DFT results

DFT (r2SCAN) run on ZrTaIr2 (Pmma, No. 51) finished: heat of formation = -0.74 eV per atom
DFT (r2SCAN) run on ZrNb3Ru4 (Pmmm, No. 47) finished: atomic volume = 16.2 Å^3/atom
DFT (r2SCAN) run on LiAuCm4O8 (Cmmm, No. 65) finished: E above hull = 10 meV atom⁻¹, E_coh = 5.87 eV per atom, calculated density = 11.43 g cm⁻³, total magnetization = 0.00 μB per formula unit, ΔEf with SOC = -2.797 eV per atom
hybrid DFT (HSE06) run on SrLa2RhO6 (P21/c, No. 14) finished: computed Eg^dir = 1.82 eV